When AlGa3P2Sb2 (Pm) is calculated with HSE12 (remark: doubtful: it includes the strain energy of another functional's geometry), the energy of mixing ΔE_mix (reference states: Ga2PSb and Al2PSb, both in space group Pmn21) is -13.18 meV/atom.
We ran HSE12 on GaAlPSb (No. 6) (remark: doubtful: it includes the strain energy of another functional's geometry) and found that its energy of mixing ΔE_mix (reference states: Ga2PSb and Al2PSb, both in space group Pmn21) is 1.896 meV/atom.